DFT results

formula	system	functional	remark	result
bare Cu(111)	tetrakis(dimethylamido)hafnium adsorbed on a full inhibitor layer of HCOOH (bound by HCOOH → CHO2* + ½ H2; 6.7 per nm²), 1.48 nm² cell, gas at 10 Pa	transition-state theory on rev-vdW-DF2//r2SCAN+rVV10	not checked against measurements; with estimated vibrations	log10 of the equilibrium fractional coverage by the intact molecule, ignoring reactions (250 °C) -11.4
methylated amorphous SiO2 (a model of SiOCH), with 2.8 Si-CH3 and 1.4 OH per nm²	reaction O-H* + Ru(EtCp)2 → O-Ru(EtCp)* + EtCpH (Ru(EtCp)2 = bis(ethylcyclopentadienyl)ruthenium) at a full inhibitor layer of 1,3-diisopropylimidazol-2-ylidene (bound by IiPr + H* → C9H17N2*; 0.7 per nm²), 1.45 nm² cell, gas at 10 Pa	transition-state theory on rev-vdW-DF2//r2SCAN+rVV10	not checked against measurements; one patch of a glass that a learned potential made; the slab may have a lower form; with estimated vibrations	log10 of the net rate per site in s⁻¹, ignoring competing reactions (150 °C) -27.9; log10 of the net rate per site in s⁻¹, ignoring competing reactions (250 °C) -21.9; log10 of the net rate per site in s⁻¹, ignoring competing reactions (350 °C) -18.1
HfO2/SiO2/Si0.75Ge0.25(001) (channel strained to Si)	Ge atom (bonded to 3 Si at 2.33 to 2.35 Å and 1 Ge at 2.40 Å; 2.0 Å into the Si0.75Ge0.25 from the Si0.75Ge0.25/SiO2 interface at the channel's upper face) in a stack	r2SCAN ΔSCF on HSE06 geometries	atoms' shifts narrowly missed their lab check; one small model of the interface; the alloy is an ordered stand-in	core-level Ge 2p binding-energy shift (relative to the mean line inside the Si0.75Ge0.25) -0.25 eV
O vacancy complexed with added hydrogen near the interface of a HfO2 film with its Si(001) substrate	0.3 Å into the amorphous HfO2 from interface 1, the upper (001) face of Si against HfO2	TASK	one site in one model; a metastable level in HSE06; the passivant doesn't stay bonded at the defect; the defect moves or rebonds away from this site; its depth differs with its charge; the same calculation in HSE06 missed its lab check	transition level above valence band of Si (+2/+1) 0.12 eV
F-terminated bixbyite In2O3(111) (3.4 F nm⁻²)	reaction In(CH3)* + F* + Al(CH3)3(g) → In(CH3)2* + AlF(CH3)2(g) at a top In atom (originally bonded to 3 O and 3 F), 1.78 nm² supercell	RPBE//r2SCAN+rVV10	not checked against measurements; a state may be metastable	reaction energy of the ligand's uptake 0.02 eV
titanium-doped HfO2, monoclinic P21/c polymorph, 3.12% cation-site doping	stress-free, Hf31TiO64 SQS supercell, one configuration	DFT-LDA	-	mean static permittivity (at fixed strain) 18.0; lowest principal static permittivity (at fixed strain) 14.5; middle principal static permittivity (at fixed strain) 18.7; highest principal static permittivity (at fixed strain) 20.9
Al(CH3)3I* dissociation to Al(CH3)2I* + CH3* on Al3Ti(110)-Al	-	RPBE//rev-vdW-DF2	only an estimate, as no saddle converged	activation barrier from the adsorbed reactant 0.35 eV
Al(CH3) on Ru(0001)	supercell area of 1.02 nm²	rev-vdW-DF2	-	work function (1.0 per nm²) 5.01 eV; mean Bader charge per adsorbate (1.0 per nm²) 1.06 e; work function (5.9 per nm²) 4.66 eV; mean Bader charge per adsorbate (5.9 per nm²) 1.09 e; work function (6.9 per nm²) 4.66 eV; mean Bader charge per adsorbate (6.9 per nm²) 1.09 e
amorphous InGaZnO4 with 6.9 OH groups/nm²	surface Ga atom (bonded to 4 O, and to N of the adsorbate; 2.3 Å below the adsorbate-free surface's top heavy atom) beside intact adsorbed NH3, adsorbate coverage of 0.86 per nm²	PBEsol ΔSCF on r2SCAN+rVV10 geometries	its lab check passed, but had no case like this; one small patch, and a learned potential made the glass; the surface is metastable, as it has a lower form	core-level Ga 2p3/2 binding-energy shift (relative to the substrate's own line) 0.52 eV
the gas-phase reaction Al(C2H5)2Br → Al(C2H5)(CH2)Br + CH3	-	a collision-limit estimate on ωB97M-V//PBE0-D3(BJ) with Lindemann falloff	not checked against measurements	log10 of an upper bound on the rate constant in s⁻¹ (300 °C, in 100 Pa of N2) -12.4
Ti adatom on freestanding 1T-PtSe2 (monolayer) with an isolated Pt vacancy	at its adsorption site for approach from above	r2SCAN+rVV10	this method missed its lab check; the atom pulls one of the sheet's from its place	height above the sheet's mid-plane 0.13 Å
H/Si0.5Ge0.5(100)-(2×1) (two H per dimer, one on each atom)	reaction Si-H* + PH3 → Si-PH2* + H2, 1.22 nm² supercell, gas pressure 10 Pa	transition-state theory on r2SCAN+rVV10	this method missed its lab check on sticking probabilities; one random arrangement of the alloy; with estimated vibrations	log10 of the prefactor of the reaction from the adsorbed state in s⁻¹ (250 °C) 11.0; log10 of the rate constant of the reaction from the adsorbed state in s⁻¹ (250 °C) -8.2
bare Mo(110)	C atom (in C4H9S; bonded to 3 H and C) of reacted BuSH (split into C4H9S (on Mo) and H (on Mo)), coverage 0.89 per nm²	r2SCAN ΔSCF on r2SCAN+rVV10 geometries	its lab check passed, but had no case like this; other products may be lower; the hole is probably overscreened in this small cell	core-level C 1s binding energy (from the Fermi level, calibrated to one measured line) 284.79 eV
the gas-phase dissociation BMe2(SMe) → BMe2 + SMe	-	CCSD(T)//ωB97X-D3(BJ)	not checked against measurements	bond dissociation energy at 0 K 4.58 eV
the gas-phase dissociative ionization e⁻ + Nb(O)H → NbO + H⁺ + 2 e⁻	-	r2SCAN-D4//ωB97X-D3(BJ)	not checked against measurements	thermochemical threshold energy at 0 K 16.28 eV
amorphous Ga-Zn oxide (Ga:Zn = 1:2)	O atom (bonded to 2 Ga and 1 Zn; 2.66 Å from the defect) at interstitial H (charge +1; as a hydroxyl; nearest metals Ga at 2.4 Å, Zn at 2.4 Å, Zn at 2.4 Å, Zn at 2.7 Å and Zn at 2.9 Å)	HSE06 on r2SCAN geometries	such values missed their lab check; a learned potential made the glass; includes a lasting rearrangement of the glass	quadrupole coupling C_Q of ¹⁷O 6.06 MHz